Computed values

O-precovered W(110) (θ = 0.5 ML, threefold hollows, 2×1 structure), inhibitor layer of aniline (bound by aniline → C6H6N* + ½ H2), in-plane cell area 1.70 nm² / RPBE//r²SCAN+rVV10 (remark: r2SCAN+rVV10 missed its lab check on layers' densities and losses) / saturation coverage (until sites run out or further molecules gain over 0.6 eV less than the first) 3.5 molecules per nm²